DFT results

formula; space group; system; measured; theory; calculated direct band gap [eV]
tetragonal strontium lanthanum gallate; I4mm, #107; -; -; HSE12; 5.524
hexagonal CsZnAs(11-20) surface; P-6m2, #187; 10.6-Å-thick slab; -; PBEsol+D3; 1.003
monoclinic Cs2WO2F4(0 1 0) surface; C2/m, #12; 6.1-Å-thick slab; -; r2SCAN+rVV10; 3.143
rhombohedral Ba2AuO2I(11-20) surface; R-3m, #166; 8.7-Å-thick slab; -; BEEF-vdW; 1.889
rhombohedral Hg2Zn3Se3Te2(11-20) surface; R3m, #160; 4.2-Å-thick slab; -; HSE; 2.583
monoclinic Ba2ZnNAs(0 1 0) surface; P2_1/m, #11; 6.2-Å-thick slab; -; BEEF-vdW; 0.295
monoclinic PbCdSn2S4; Pm, #6; 2D sheet, 1-layer; -; HSE; 1.028
tetragonal InGaAs2(1 1 0) surface; I-42d, #122; 6.2-Å-thick slab; Ga0.5In0.5As (alloy, F-43m): band gap = 0.72 eV (polycrystal, 300 K, direct, n = 5e16 to 2.5e18 cm-3, photoconductivity); r²SCAN; 1.048